Relaxed structures from a DFT study of Ni on In's site at the P core of the 90° Shockley partial in InP (F-43m)

They can include metastable forms and reference structures, such as a clean host or a free molecule. Learned potentials proposed many of the starting structures, and made any amorphous part.

The defect in the dipole's cell (In287NiP288, charge -3), relaxed in r2SCAN:
576
Lattice="20.4103 -20.5032 0.021 22.9027 20.5032 -0.0398 0 0 16.707" pbc="T T T"
P 11.416 -10.676 0.019
P 21.141 -7.264 0.002
P 28.315 -7.258 0.001
In 8.95 -6.372 0.014
In 23.552 -6.397 0
In 30.718 -6.395 0.018
P 8.849 -3.814 0.013
P 23.702 -3.838 -0.002
P 30.81 -3.847 0.003
In 3.956 -2.982 0.004
In 18.935 -2.988 -0.002
P 19.369 -0.454 -0.007
In 1.095 0.422 0.001
In 8.183 0.404 0.034
P 22.08 2.988 -0.009
In 31.953 3.692 0.008
In 17.382 3.901 -0.004
In 24.507 3.855 -0.012
P 31.89 6.319 0.023
P 17.443 6.444 0.004
P 24.607 6.415 -0.006
In 34.299 7.229 -0.023
In 19.836 7.286 -0.005
In 27.037 7.252 -0.004
P 12.648 9.794 -0.015
P 19.839 9.835 0
P 27.057 9.819 -0.008
In 15.04 10.645 0.031
In 22.236 10.694 -0.011
In 29.48 10.672 0.004
P 22.177 13.25 -0.019
P 29.44 13.24 -0.017
In 17.37 14.064 -0.014
In 24.581 14.102 -0.024
P 3.527 -0.443 0.066
P 14.995 13.183 0.083
In 33.206 -2.943 0.22
In 14.549 0.593 0.197
P 33.923 -0.46 0.531
In 12.057 0.594 1.461
P 35.94 -0.594 1.687
P 12.754 -3.721 1.927
In 12.671 -6.303 2.028
P 30.058 -0.491 2.011
In 25.404 0.439 1.997
In 40.807 0.435 2.016
P 11.427 3.038 2.012
In 6.753 3.897 2.03
In 13.789 3.944 2.047
In 9.066 7.288 2.028
P 20.823 16.646 2.046
In 23.207 17.511 2.043
P 22.821 20.057 2.04
P 17.616 -17.511 2.08
In 20.018 -16.658 2.091
P 19.909 -14.099 2.09
P 27.084 -14.06 2.066
In 15.016 -13.281 2.091
In 22.313 -13.245 2.09
P 15.035 -10.693 2.091
P 22.287 -10.686 2.087
P 29.452 -10.676 2.076
In 31.862 -9.879 2.086
In 10.215 -9.775 2.111
In 17.459 -9.831 2.093
In 24.686 -9.819 2.088
P 17.519 -7.261 2.099
P 24.726 -7.266 2.086
P 31.847 -7.348 2.09
P 10.231 -7.181 2.101
In 19.946 -6.407 2.092
In 27.13 -6.413 2.082
P 27.238 -3.862 2.075
P 5.219 -3.82 2.104
P 20.103 -3.846 2.099
In 36.484 -3.075 2.071
In 22.533 -2.968 2.082
In 29.642 -3.019 2.078
In 7.642 -2.918 2.14
In 15.282 -2.931 2.059
P 15.91 -0.443 2.118
P 22.951 -0.429 2.066
In 4.777 0.428 2.13
In 18.286 0.423 2.11
P 4.391 2.976 2.069
P 18.512 2.981 2.084
P 25.722 2.989 2.066
In 35.522 3.689 2.052
In 28.196 3.804 2.059
In 20.909 3.852 2.085
P 35.505 6.307 2.059
P 21.009 6.41 2.085
P 28.253 6.381 2.08
P 13.842 6.476 2.081
In 30.7 7.206 2.111
In 16.247 7.27 2.093
In 23.415 7.275 2.084
P 16.243 9.812 2.113
P 23.438 9.836 2.08
P 30.709 9.804 2.091
In 18.631 10.676 2.088
In 25.852 10.691 2.079
P 18.572 13.224 2.081
P 25.81 13.255 2.069
In 20.957 14.094 2.069
In 28.227 14.121 2.074
In 34.218 -6.474 2.204
P 33.04 2.849 2.218
P 7.234 -0.378 2.252
P 34.134 -3.947 2.362
In 32.475 0.301 2.503
P 12.319 -0.42 3.853
In 37.031 0.404 3.909
In 28.866 0.421 4.046
In 11.643 -2.887 4.087
P 26.462 -0.438 4.138
P 39.548 -0.433 4.053
In 1.117 0.427 4.144
P 14.926 2.972 4.12
P 36.838 2.96 4.135
P 7.876 3.105 4.141
In 39.266 3.819 4.121
In 10.267 3.942 4.111
P 10.258 6.483 4.119
P 24.43 16.647 4.136
In 19.614 17.535 4.121
P 21.224 -17.521 4.178
In 23.621 -16.664 4.182
P 16.271 -14.114 4.176
P 23.506 -14.108 4.178
In 18.686 -13.257 4.176
In 25.9 -13.25 4.172
P 11.42 -10.689 4.192
P 18.676 -10.692 4.176
P 25.857 -10.698 4.174
In 28.255 -9.863 4.169
In 13.831 -9.778 4.169
In 21.089 -9.835 4.176
P 21.144 -7.275 4.175
P 28.253 -7.326 4.175
P 13.861 -7.188 4.15
In 30.667 -6.569 4.185
In 16.311 -6.37 4.183
In 23.551 -6.401 4.172
In 9.029 -6.243 4.192
P 30.64 -4.055 4.167
P 37.679 -3.888 4.174
P 16.434 -3.805 4.191
P 23.696 -3.846 4.169
P 9.064 -3.633 4.198
In 3.929 -2.993 4.181
In 18.905 -2.968 4.181
In 26.11 -2.981 4.161
P 3.529 -0.449 4.171
P 19.367 -0.436 4.239
In 14.717 0.399 4.194
In 21.803 0.434 4.183
P 29.369 2.946 4.186
P 22.096 2.987 4.168
In 17.316 3.832 4.163
In 24.523 3.849 4.157
P 31.885 6.326 4.234
P 17.41 6.39 4.179
P 24.624 6.415 4.166
In 34.31 7.216 4.153
In 12.655 7.298 4.168
In 19.807 7.253 4.171
In 27.051 7.266 4.164
P 12.64 9.833 4.173
P 19.825 9.809 4.172
P 27.083 9.842 4.163
In 15.046 10.639 4.204
In 22.222 10.678 4.167
In 29.509 10.718 4.169
P 15.012 13.174 4.246
P 22.168 13.235 4.157
P 29.509 13.307 4.156
In 17.379 14.067 4.174
In 24.57 14.091 4.153
In 31.884 3.725 4.301
In 8.356 0.586 4.382
In 32.932 -3.091 4.466
P 32.248 -0.62 5.096
In 10.843 0.588 5.65
P 30.184 -0.627 5.976
P 36.131 -0.491 6.113
In 40.799 0.428 6.138
In 29.596 -3.116 6.249
P 11.432 3.037 6.174
In 13.823 3.861 6.222
P 13.835 6.416 6.238
In 9.067 7.281 6.221
P 25.799 13.238 6.24
In 20.961 14.099 6.242
In 28.215 14.098 6.238
P 20.821 16.655 6.214
In 23.208 17.521 6.221
P 22.841 20.072 6.192
P 17.593 -17.519 6.258
In 20.006 -16.669 6.264
P 19.899 -14.107 6.269
P 27.082 -14.066 6.274
In 22.306 -13.255 6.268
In 15.062 -13.239 6.266
P 15.051 -10.665 6.255
P 22.278 -10.694 6.267
P 29.451 -10.678 6.261
In 31.856 -9.863 6.288
In 10.219 -9.779 6.28
In 17.475 -9.823 6.263
In 24.677 -9.828 6.26
P 17.531 -7.259 6.256
P 24.711 -7.276 6.265
P 31.844 -7.329 6.299
P 10.23 -7.186 6.277
In 19.956 -6.407 6.262
In 27.117 -6.443 6.267
In 12.67 -6.306 6.263
P 20.113 -3.851 6.257
P 27.196 -3.894 6.267
P 5.197 -3.85 6.26
P 12.741 -3.719 6.269
In 22.541 -2.977 6.261
In 36.494 -3.035 6.26
In 7.607 -2.925 6.262
In 15.249 -2.916 6.301
P 6.987 -0.435 6.314
P 22.966 -0.439 6.268
In 4.615 0.421 6.295
In 18.125 0.43 6.31
In 25.386 0.452 6.259
P 4.38 2.981 6.257
P 18.489 2.976 6.256
P 25.704 3 6.259
In 20.899 3.84 6.251
In 28.157 3.838 6.254
In 35.632 3.817 6.271
In 6.753 3.887 6.257
P 21.003 6.402 6.258
P 28.242 6.405 6.265
P 35.552 6.39 6.251
In 30.682 7.242 6.301
In 16.231 7.255 6.267
In 23.412 7.263 6.252
P 16.237 9.801 6.289
P 23.434 9.825 6.253
P 30.704 9.826 6.267
In 18.63 10.659 6.26
In 25.849 10.676 6.25
P 18.582 13.207 6.253
In 34.237 -6.507 6.361
P 15.661 -0.378 6.418
P 33.217 2.918 6.429
P 34.177 -3.974 6.476
In 33.831 0.425 6.817
P 10.573 -0.437 8.027
In 29.179 0.413 8.24
In 37.341 0.394 8.17
In 25.892 -13.201 8.347
In 28.28 -9.812 8.347
P 13.894 -7.235 8.327
P 37.681 -3.924 8.341
P 16.487 -3.845 8.346
In 11.267 -2.907 8.259
P 19.37 -0.454 8.346
P 39.74 -0.453 8.279
P 26.661 -0.433 8.279
In 21.779 0.438 8.335
P 36.871 2.932 8.348
P 7.933 2.981 8.322
P 22.08 2.989 8.345
P 29.408 2.966 8.325
P 15.004 3.106 8.335
In 39.277 3.838 8.326
In 10.293 3.895 8.274
In 17.381 3.903 8.348
In 24.506 3.858 8.347
P 10.255 6.442 8.301
P 24.606 6.417 8.348
In 12.657 7.257 8.326
In 19.835 7.287 8.348
P 12.647 9.795 8.34
P 27.056 9.82 8.347
In 22.235 10.694 8.341
P 29.439 13.238 8.336
P 22.176 13.251 8.333
In 17.383 14.038 8.343
In 24.581 14.102 8.328
P 24.448 16.659 8.31
In 19.624 17.496 8.316
P 21.212 -17.523 8.357
In 23.607 -16.662 8.361
P 16.275 -14.098 8.362
P 23.509 -14.101 8.357
In 18.691 -13.247 8.361
P 11.417 -10.678 8.375
P 18.674 -10.681 8.358
P 25.875 -10.652 8.35
In 13.84 -9.811 8.353
In 21.088 -9.826 8.356
P 21.141 -7.265 8.357
P 28.308 -7.262 8.357
In 8.95 -6.374 8.368
In 16.334 -6.401 8.35
In 23.553 -6.397 8.357
In 30.711 -6.414 8.381
P 30.784 -3.859 8.375
P 8.849 -3.815 8.366
P 23.704 -3.838 8.354
In 3.955 -2.982 8.356
In 18.936 -2.988 8.352
In 26.119 -2.956 8.354
P 3.526 -0.443 8.418
In 1.095 0.423 8.355
In 8.182 0.404 8.387
P 31.888 6.342 8.393
P 17.442 6.446 8.355
In 34.31 7.231 8.352
In 27.035 7.254 8.358
P 19.838 9.837 8.353
In 15.041 10.639 8.381
In 29.48 10.669 8.361
P 15 13.179 8.436
In 14.548 0.593 8.55
In 31.899 3.748 8.492
In 33.194 -3.067 8.65
P 33.913 -0.599 9.268
In 12.056 0.594 9.814
P 35.991 -0.623 10.095
P 12.753 -3.722 10.28
P 17.613 -17.512 10.449
In 20.017 -16.657 10.449
P 19.908 -14.099 10.447
P 27.083 -14.06 10.42
In 22.312 -13.245 10.445
P 15.035 -10.694 10.447
P 22.287 -10.686 10.442
P 29.451 -10.677 10.431
In 31.861 -9.882 10.444
In 17.459 -9.832 10.449
In 24.687 -9.819 10.443
P 24.728 -7.265 10.442
In 19.946 -6.407 10.447
In 27.132 -6.412 10.444
In 12.671 -6.304 10.383
P 27.244 -3.86 10.437
In 22.533 -2.968 10.438
In 15.282 -2.931 10.412
P 30.113 -0.499 10.407
P 22.955 -0.428 10.417
In 25.409 0.441 10.359
In 40.818 0.437 10.41
P 4.39 2.976 10.422
P 11.426 3.038 10.365
P 18.511 2.982 10.436
P 25.724 2.99 10.421
In 6.753 3.896 10.384
In 13.789 3.943 10.4
In 20.907 3.853 10.438
P 35.507 6.305 10.428
P 21.007 6.412 10.438
P 28.252 6.381 10.438
P 13.842 6.476 10.434
In 9.066 7.287 10.383
In 16.247 7.268 10.445
In 23.413 7.276 10.439
P 23.436 9.838 10.433
P 30.709 9.803 10.449
In 18.631 10.674 10.445
In 25.85 10.692 10.434
P 18.574 13.222 10.447
P 25.808 13.256 10.422
In 20.959 14.09 10.425
In 28.225 14.121 10.427
P 20.828 16.641 10.407
In 23.211 17.51 10.399
P 22.829 20.056 10.398
In 15.018 -13.282 10.456
In 10.215 -9.777 10.471
P 31.846 -7.351 10.453
P 17.519 -7.261 10.453
P 10.23 -7.182 10.454
P 5.218 -3.819 10.456
P 20.103 -3.846 10.452
In 36.496 -3.134 10.451
In 29.65 -3.023 10.479
In 7.641 -2.918 10.493
P 15.909 -0.443 10.471
In 4.777 0.428 10.483
In 18.284 0.424 10.462
In 35.525 3.688 10.452
In 28.199 3.804 10.451
In 30.699 7.205 10.502
P 16.243 9.809 10.465
In 34.226 -6.507 10.574
P 7.234 -0.378 10.605
P 33.044 2.859 10.624
P 34.151 -3.988 10.778
In 32.441 0.355 11.198
P 12.32 -0.42 12.207
In 11.643 -2.887 12.44
P 39.538 -0.443 12.422
In 28.883 0.413 12.444
In 36.993 0.379 12.44
P 21.225 -17.521 12.533
In 23.621 -16.663 12.536
P 16.268 -14.118 12.537
P 23.508 -14.107 12.532
In 18.681 -13.259 12.534
In 25.901 -13.247 12.525
P 11.42 -10.692 12.548
P 18.675 -10.694 12.531
P 25.861 -10.695 12.528
In 28.259 -9.854 12.524
In 13.829 -9.78 12.528
In 21.087 -9.835 12.531
P 21.144 -7.275 12.529
P 28.267 -7.317 12.53
P 13.86 -7.188 12.504
In 30.68 -6.536 12.548
In 16.31 -6.37 12.537
In 23.551 -6.401 12.528
In 9.029 -6.242 12.545
P 30.698 -4.026 12.54
P 16.433 -3.805 12.544
P 23.696 -3.846 12.523
In 3.93 -2.994 12.535
In 18.903 -2.967 12.533
In 26.11 -2.98 12.523
P 3.532 -0.449 12.526
P 26.47 -0.439 12.491
In 1.121 0.427 12.504
In 14.717 0.399 12.547
In 21.801 0.435 12.534
P 29.398 2.94 12.545
P 36.829 2.947 12.518
P 14.925 2.972 12.473
P 22.094 2.987 12.52
P 7.876 3.104 12.494
In 17.316 3.832 12.517
In 24.522 3.848 12.513
In 39.246 3.813 12.49
In 10.266 3.94 12.464
P 17.409 6.39 12.533
P 24.623 6.416 12.519
P 10.257 6.481 12.472
In 34.304 7.209 12.532
In 12.655 7.295 12.522
In 19.806 7.253 12.526
In 27.052 7.267 12.524
P 12.641 9.829 12.528
P 19.824 9.809 12.529
P 27.082 9.843 12.517
In 22.222 10.678 12.522
In 29.508 10.721 12.525
P 22.168 13.234 12.514
P 29.508 13.309 12.509
In 17.377 14.075 12.542
In 24.569 14.091 12.508
P 24.431 16.646 12.493
In 19.618 17.533 12.485
P 37.683 -3.883 12.565
P 9.064 -3.632 12.55
P 19.365 -0.435 12.59
P 31.89 6.299 12.602
In 15.05 10.627 12.562
P 15.02 13.155 12.613
In 8.356 0.585 12.735
In 31.961 3.68 12.813
In 32.96 -2.937 12.862
P 32.495 -0.478 13.741
In 10.843 0.587 14.003
P 30.231 -0.609 14.347
P 35.831 -0.446 14.503
In 40.794 0.417 14.503
P 11.433 3.036 14.528
P 22.842 20.071 14.547
P 17.594 -17.524 14.613
In 20.001 -16.67 14.618
P 19.9 -14.108 14.623
P 27.082 -14.067 14.627
In 15.036 -13.254 14.622
In 22.305 -13.255 14.621
P 15.047 -10.673 14.609
P 22.28 -10.694 14.621
P 29.451 -10.68 14.614
In 31.854 -9.863 14.641
In 10.218 -9.777 14.632
In 17.469 -9.826 14.617
In 24.679 -9.826 14.613
P 17.53 -7.261 14.61
P 24.715 -7.275 14.618
P 10.23 -7.183 14.63
In 19.954 -6.408 14.615
In 27.121 -6.437 14.619
In 12.67 -6.305 14.616
P 20.109 -3.851 14.61
P 27.209 -3.892 14.618
P 5.198 -3.849 14.614
P 12.741 -3.718 14.622
In 29.605 -3.077 14.6
In 22.538 -2.977 14.613
In 7.608 -2.925 14.616
In 36.461 -2.929 14.614
P 22.961 -0.44 14.618
In 25.381 0.45 14.607
P 4.38 2.98 14.61
P 18.488 2.976 14.61
P 25.704 2.999 14.609
In 35.513 3.737 14.638
In 20.899 3.839 14.605
In 28.165 3.828 14.601
In 6.753 3.886 14.61
In 13.823 3.859 14.576
P 13.836 6.414 14.592
P 21.003 6.401 14.612
P 28.246 6.401 14.616
P 35.539 6.35 14.609
In 9.066 7.28 14.574
In 16.231 7.252 14.624
In 23.412 7.262 14.605
P 23.434 9.824 14.607
P 30.703 9.829 14.619
In 18.629 10.661 14.617
In 25.849 10.676 14.604
P 18.581 13.208 14.616
P 25.8 13.238 14.594
In 20.959 14.099 14.599
In 28.215 14.099 14.591
P 20.823 16.652 14.577
In 23.206 17.521 14.578
P 31.845 -7.335 14.652
In 34.232 -6.495 14.713
In 15.249 -2.915 14.654
P 6.988 -0.435 14.668
In 4.616 0.42 14.65
In 18.126 0.43 14.663
In 30.69 7.243 14.654
P 16.238 9.797 14.65
P 34.186 -3.985 14.816
P 15.662 -0.377 14.771
P 33.244 2.577 14.807
Ni 33.886 0.383 15.18
P 10.574 -0.437 16.381
In 37.258 0.389 16.432
In 29.169 0.409 16.52
In 11.268 -2.907 16.613
P 39.691 -0.451 16.617
P 26.647 -0.432 16.629
In 10.293 3.895 16.628
P 21.214 -17.523 16.708
In 23.608 -16.661 16.714
P 16.277 -14.095 16.711
P 23.511 -14.1 16.71
In 18.689 -13.245 16.711
In 25.893 -13.199 16.7
P 18.675 -10.68 16.71
P 25.877 -10.651 16.703
In 13.838 -9.811 16.702
In 21.088 -9.826 16.708
In 28.283 -9.807 16.699
P 13.894 -7.235 16.68
In 16.334 -6.401 16.703
P 37.661 -3.904 16.679
P 16.487 -3.845 16.699
In 26.116 -2.953 16.695
In 21.779 0.437 16.687
P 36.873 2.938 16.682
P 7.933 2.981 16.676
P 29.416 2.96 16.666
P 15.005 3.106 16.689
In 39.26 3.839 16.67
P 10.256 6.441 16.654
In 12.657 7.256 16.68
P 24.449 16.658 16.665
In 19.604 17.506 16.665
